| Formula | Space group | Theory | Result |
|---|---|---|---|
| SnTaF7 | P21/m | r²SCAN | n(Sn 5s) per atom summed over filled states 1.8; occupied Sn 5s band center relative to the valence band maximum -2.30 eV; n(Sn 5p) per atom summed over filled states 0.7; occupied Sn 5p band center relative to the valence band maximum -3.92 eV; n(Ta 5d) per atom summed over filled states 2.0; occupied Ta 5d band center relative to the valence band maximum -5.19 eV |
| CsKNi(CN)4 | C2/c | HSE06 | computed smallest direct gap 5.20 eV; computed band gap in the presence of spin-orbit coupling 5.16 eV |
| Co4RhS8 | C2/m | r²SCAN | abs. cross section per particle volume (small sphere in water, 400–700 nm) 15 μm²/μm³; abs. cross section per particle volume (small sphere in water, 700–1350 nm) 5.4 μm²/μm³ |
| Sc5Bi2Sb2 | Cmce | r²SCAN | computed E_gap 0.00 eV |
| YAuIn2 | I4/mmm | r²SCAN | average volume per atom 23.0 Å^3/atom |
| LiSrAuS2 | P2/c | r²SCAN+SOC | VB spin splitting 0.00 meV; spin-splitting parameter α of the valence band 0.00 eV Å; conduction band spin-splitting energy 0.00 meV; spin-splitting coefficient α for conduction electrons 0.00 eV Å |
| Nb2MoIr | P4/mmm | r²SCAN | ρλ along the worst axis 10.0 ×10⁻¹⁶ Ω m² |
| Sc8CP3Te4 | R-3m | r²SCAN | plasma energy ħω_p 3.00 eV; r.m.s. Fermi speed 4.25 ×10⁵ m/s; ρ0 × λ 24.2 ×10⁻¹⁶ Ω m²; smallest principal plasma frequency 1.82 eV; maximum plasma energy ħω_p 3.44 eV; ρλ product along the best axis 18.4 ×10⁻¹⁶ Ω m² |